Computed values

formula  method  remark  harmonic Gibbs free energy of adsorption at 10 Pa and 200 °C [eV]  harmonic Gibbs free energy of adsorption at 10 Pa and 300 °C [eV]  harmonic Gibbs free energy of adsorption at 10 Pa and 400 °C [eV]
CH3CH2CH2CH3 adsorbed on Ir(111)  optB88-vdW//rev-vdW-DF2  the same calculation in rev-vdW-DF2 missed its lab check on binding energies  0.50  0.74  0.97
AlF3 on the mixed aluminum/cobalt-terminated CoAl (110) surface  RPBE//rev-vdW-DF2  the same calculation in rev-vdW-DF2 missed its lab check on binding energies  0.07  0.32  0.57
SiH4 adsorbed on Sc/Si-terminated ScSi(010) (axes c < a < b)  RPBE//rev-vdW-DF2  the same calculation in rev-vdW-DF2 missed its lab check on binding energies  0.45  0.67  0.90
BH2Br(ads) on Mo(110)  rev-vdW-DF2  this method missed its lab check on binding energies; some starts fell apart, so it may be short-lived  -1.66  -1.40  -1.14
SiFI3/TaSi2(10-12) (Si-terminated)  r2SCAN+rVV10//rev-vdW-DF2  the same calculation in rev-vdW-DF2 missed its lab check on binding energies  0.71  0.98  1.24
cyclo[CH(SiI3)CHCHCHCH] adsorbed on Si-terminated MnP-type RhSi(011) (axes b < a < c)  r2SCAN+rVV10//rev-vdW-DF2  the same calculation in rev-vdW-DF2 missed its lab check on binding energies  -0.55  -0.22  0.10
CO(ads) on Ru(10-15)  optB88-vdW//rev-vdW-DF2  the same calculation in rev-vdW-DF2 missed its lab check on binding energies  -0.82  -0.57  -0.32
Al(C2H5)2Cl on the mixed aluminum/scandium-terminated Al3Sc (111) surface  r2SCAN+rVV10//rev-vdW-DF2  the same calculation in rev-vdW-DF2 missed its lab check on binding energies  -0.40  -0.12  0.15
SiH3I on the mixed silicon/titanium-terminated Ti5Si3 (0001) surface  r2SCAN+rVV10//rev-vdW-DF2  the same calculation in rev-vdW-DF2 missed its lab check on binding energies; run without spin, with rev-vdW-DF2's change with spin added; the program warned about an electronic state; an adsorbate has partly split  -1.73  -1.47  -1.21
RuCl4 adsorbed on Ru/Si-terminated CsCl-type RuSi(110)  rev-vdW-DF2  this method missed its lab check on binding energies  -2.91  -2.62  -2.34
SiI4 adsorbed on Si-terminated C54-TiSi2(111)  rev-vdW-DF2  this method missed its lab check on binding energies  0.53  0.79  1.05
C2H2 on the mixed aluminum/nickel-terminated NiAl (110) surface  r2SCAN+rVV10//rev-vdW-DF2  the same calculation in rev-vdW-DF2 missed its lab check on binding energies  -1.20  -0.94  -0.68
Al(CH3)F2(ads) on Rh(211)  rev-vdW-DF2  this method missed its lab check on binding energies; some starts fell apart, so it may be short-lived  -0.59  -0.33  -0.08
Mo(CO)6 on Mo/N-terminated β-Mo2N(001)  RPBE//rev-vdW-DF2  the same calculation in rev-vdW-DF2 missed its lab check on binding energies  0.57  0.89  1.21
Al(CH3)2Cl on the mixed aluminum/iridium-terminated IrAl (110) surface  r2SCAN+rVV10//rev-vdW-DF2  the same calculation in rev-vdW-DF2 missed its lab check on binding energies  -0.76  -0.47  -0.19
CO/Mo5Si3(110) (Si-terminated)  RPBE//rev-vdW-DF2  the same calculation in rev-vdW-DF2 missed its lab check on binding energies  -0.07  0.16  0.39